{"formula": "CuCd2(PO4)2", "sg": "P-1", "xc": "DFT (r2SCAN)", "G-modulus [GPa]": 29.6, "modulus of elasticity [GPa]": 79.4, "Poisson coefficient": 0.34, "mass per unit volume [g/cm3]": 4.83, "incompressibility K [GPa]": 76.6, "A^U": 1.3}
{"formula": "Sc₂CuAl₃", "sg": "P6₃/mmc", "xc": "DFT (r2SCAN)", "G-modulus [GPa]": 75.2, "modulus of elasticity [GPa]": 181, "Poisson coefficient": 0.20, "mass per unit volume [g/cm3]": 3.81, "incompressibility K [GPa]": 100, "A^U": 0.04}
{"formula": "Ta₂Co₂Ir", "sg": "P4/mbm", "xc": "DFT (r2SCAN)", "G-modulus [GPa]": 130, "modulus of elasticity [GPa]": 334, "Poisson coefficient": 0.29, "mass per unit volume [g/cm3]": 15.9, "incompressibility K [GPa]": 260, "A^U": 0.08}
{"formula": "Zr2VNi4As4", "sg": "Pm", "xc": "DFT (r2SCAN)", "G-modulus [GPa]": 71.0, "modulus of elasticity [GPa]": 182, "Poisson coefficient": 0.28, "mass per unit volume [g/cm3]": 7.56, "incompressibility K [GPa]": 138, "A^U": 0.12}
{"formula": "Nb₂Co₂Pd", "sg": "P4/mbm", "xc": "DFT (r2SCAN)", "G-modulus [GPa]": 95.0, "modulus of elasticity [GPa]": 246, "Poisson coefficient": 0.29, "mass per unit volume [g/cm3]": 9.56, "incompressibility K [GPa]": 198, "A^U": 0.07}
{"formula": "BaCaZnBi2", "sg": "Cmc21", "xc": "r2SCAN+rVV10", "G-modulus [GPa]": 23.2, "modulus of elasticity [GPa]": 57.6, "Poisson coefficient": 0.24, "mass per unit volume [g/cm3]": 6.71, "incompressibility K [GPa]": 36.0, "A^U": 0.65}
{"formula": "Ti₄NbNi₅Sn₅", "sg": "R3m", "xc": "DFT (r2SCAN)", "G-modulus [GPa]": 76.0, "modulus of elasticity [GPa]": 193, "Poisson coefficient": 0.27, "mass per unit volume [g/cm3]": 7.51, "incompressibility K [GPa]": 141, "A^U": 0.02}
{"formula": "monoclinic thallium thiogallate", "xc": "r2SCAN+rVV10", "G-modulus [GPa]": 11.2, "modulus of elasticity [GPa]": 30.8, "Poisson coefficient": 0.37, "mass per unit volume [g/cm3]": 5.71, "incompressibility K [GPa]": 39.6, "A^U": 3.6, "lab value": "density = 5.72 g/cm³ (single crystal, 293 K)"}
{"formula": "BaCu₂F₆", "sg": "P2₁/m", "xc": "DFT (r2SCAN)", "G-modulus [GPa]": 20.6, "modulus of elasticity [GPa]": 54.4, "Poisson coefficient": 0.32, "mass per unit volume [g/cm3]": 4.75, "incompressibility K [GPa]": 49.5, "A^U": 0.64}
{"formula": "Y₂CoPt₃Ga₄", "sg": "P4̄m2", "xc": "DFT (r2SCAN)", "G-modulus [GPa]": 25.5, "modulus of elasticity [GPa]": 71.7, "Poisson coefficient": 0.41, "mass per unit volume [g/cm3]": 10.2, "incompressibility K [GPa]": 126, "A^U": 2.5}
{"formula": "strontium diazide", "sg": "Fddd", "xc": "DFT (r2SCAN)", "G-modulus [GPa]": 19.1, "modulus of elasticity [GPa]": 49.8, "Poisson coefficient": 0.30, "mass per unit volume [g/cm3]": 2.73, "incompressibility K [GPa]": 39.0, "A^U": 0.76, "lab value": "density = 2.73 g/cm³, bulk modulus = 26 GPa"}
{"formula": "LaPdCd", "sg": "P6̄2m", "xc": "DFT (r2SCAN)", "G-modulus [GPa]": 24.3, "modulus of elasticity [GPa]": 65.8, "Poisson coefficient": 0.36, "mass per unit volume [g/cm3]": 8.28, "incompressibility K [GPa]": 76.0, "A^U": 0.28}